Q: What does PBE0 give for hafnium dioxide in P42/nmc?
A: The computed band gap E_g is 7.07 eV.
When HfO2 (phase not stated) is measured, the band gap is 5.6 eV (approximate, gate dielectric).

Task: estimate the HSE06@PBE result for Al2CaHfO6 in P4/mmm (lattice fixed to that of SrAl2HfO6).
Answer: computed band gap E_g 3.92 eV

Task: estimate the GW (G0W0@PBE) result for cubic rubidium lead tribromide in Pm-3m.
Answer: computed band gap E_g 2.46 eV

Task: estimate the PBE result for BaGe2O6Pb in P4/mmm.
Answer: computed band gap E_g 0.00 eV